Within HSE06 on r2SCAN geometries, an O atom (bonded to 1 In, 1 Ga and 1 Zn; 3.99 Å from the defect) at an O vacancy holding one H (charge -1; as H on metal; the missing O was bonded to 2 In, 1 Ga and 1 Zn; nearest metals In at 1.3 Å, In at 2.1 Å, Ga at 2.3 Å, Zn at 2.7 Å and Ga at 3.4 Å) in a-InGaZnO₄ cooled at a rate of 3 × 10¹² K/s (remark: such values missed their lab check; a learned potential made the glass; metals trap two of the electrons, and in HSE06 such forms are almost never as stable as charge +1) is found to have a ¹⁷O quadrupolar coupling constant C_Q of 3.76 MHz.